Calculated properties

Compound	Symmetry	System	Theory	Result
cesium technetium fluoride Cs2TcF6	P-3m1, No. 164	-	DFT-r2SCAN	density ρ 4.68 g/cm³; E_hull (compound itself excluded from the hull) -63 meV per atom; cohesive energy 4.32 eV/atom
TaW5 intermetallic	Cmmm, No. 65	(131) surface plane	DFT-r2SCAN	E_surf 3.46 J/m2
hafnium tantalum carbide Hf2Ta2C3	C2/m, No. 12	compare: mixture	LDA against the same mixture relaxed again	formation energy with respect to competing phases (LDA) 10 meV per atom
Cd2Zn	Fm-3m	-	DFT-r2SCAN	total magnetic moment per atom 0.00 μB per atom
Li2ZrN2	P-3m1	-	DFT-r2SCAN	bulk modulus B_0 143 GPa
As1 P2 Sr3	P-62m, No. 189	-	DFT-HSE06	heat of formation -1.17 eV/atom
Ga2 S1 Se1	P3m1, No. 156	-	DFT-HSE06	calculated smallest direct band-gap energy E_g,dir 2.43 eV; calculated energy gap including spin-orbit interaction 1.53 eV
Cu2Zn	P-3m1	-	DFT-r2SCAN	density ρ 8.77 g/cm³; E_hull (compound itself excluded from the hull) 50 meV per atom; cohesive energy 3.12 eV/atom; D(E_F) 0.26 per eV per atom